First-principles data

DFT-HSE06 gives a (110)-oriented film of Ir2WTi3 (~9 Å slab cut parallel to {110} of the cubic parent structure, with Ni occupying the outermost Ir sites) a computed band gap of 0.00 eV. HISS predicts that V8Sn (I4/mmm) has a density of states within about 0.2 eV of the Fermi level of 0.676 states/eV per atom. DFT-r2SCAN gives a neutral V_Fr center in InFrO2 (I-42d) (32-atom supercell, referenced to the pure elements) a defect formation energy of 3.84 eV. HSE06+D3(BJ) predicts that a two-dimensional structure of Bi2O2BrI (P4mm) (2 monolayers) has a mean electron mass of 0.23 electron masses. DFT-PBEsol predicts that a neutral Rh vacancy in Ir3Rh2 (I4/mmm) (25-atom cell) has a density of states within about 0.4 eV of the Fermi level of 1.099 states/eV per atom. PBEsol0 predicts that a Na_In center in wolframite NbInO4 (1 out of 4) has a computed widest gap near the Fermi level of 3.194 eV, a computed gap between filled and empty levels of 0.451 eV, a net spin moment of the cell of 2 μB and a largest spin moment on one atom of 0.429 μB. r2SCAN+D3(BJ) gives a WLiNa3O5(010) slab (P-1) (11.4 Å thick film) an electron affinity of 0.96 eV. DFT-HSE06 gives a neutral Ni vacancy in SrMg11Ni (C2/m) (52-atom cell) a density of states within about 0.4 eV of the Fermi level of 0.452 states/eV per atom.